DFT results

1. CrRbTeS in No. 8: HLE16 largest spin moment on one atom 3.883 μB